crystal; case; functional; remark; result
S_i in bcc Mo at the asymmetric Σ75 GB (3 -4 0)/(2 -11 10), 52.2°; 93 sites prescreened with a machine-learned potential, this one at rank 31 from the most stable, 0.67 solute atoms per square nanometre; PBEsol + Landauer transport; "the same calculation in r2SCAN missed its lab check on pure metals' clean boundaries; the solute changed the boundary's structure"; "ΔγGB (specific resistance change from the clean GB) 0.093 fΩ m²; specific resistance 0.999 fΩ m²; ⟨R⟩ for electrons impinging from the (3 -4 0) grain 55.2 %; ⟨R⟩ for electrons impinging from the (2 -11 10) grain 54.5 %; area-normalised Landauer conductance, G/A 0.5489 ×10¹⁵ S/m²"
F at the Σ11 (113) symmetric tilt boundary about [1-10] in fcc Cu; occupying Cu lattice sites, 4.72 solutes per nm²; LAK + Landauer transport; "the same calculation in r2SCAN missed its lab check on pure metals' clean boundaries; may not be converged"; "ΔγGB (specific resistance change from the clean GB) 0.5 fΩ m²; specific resistance 0.567 fΩ m²; mean reflection coefficient for electrons 39.1 %; area-normalised Landauer conductance, G/A 0.6892 ×10¹⁵ S/m²"
interstitial C at the hcp Ru (12 -10 -2 3)/(-4 -6 10 13) asymmetric 53° boundary; 123 sites prescreened with a machine-learned potential, this one at rank 2 from the most stable, 0.77 solute atoms per square nanometre; LAK + Landauer transport; the same calculation in r2SCAN missed its lab check on pure metals' clean boundaries; "ΔγGB (specific resistance change from the clean GB) -0.010 fΩ m²; specific resistance 0.785 fΩ m²; ⟨R⟩ from the (12 -10 -2 3) grain side 51.9 %; ⟨R⟩ from the (-4 -6 10 13) grain side 59.1 %; area-normalised Landauer conductance, G/A 0.7067 ×10¹⁵ S/m²"
Cu occupying the Al sublattice at the Σ9 (221)[1-10] symmetric tilt boundary of CsCl-structured NiAl; areal solute density 1.35 atoms/nm²; LAK + Landauer transport; "the same calculation in r2SCAN missed its lab check on pure metals' clean boundaries; a lower structure may exist; may not be converged"; "ΔγGB (specific resistance change from the clean GB) -0.010 fΩ m²; specific resistance 1.17 fΩ m²; mean reflection coefficient for electrons 55.2 %; area-normalised Landauer conductance, G/A 0.4737 ×10¹⁵ S/m²"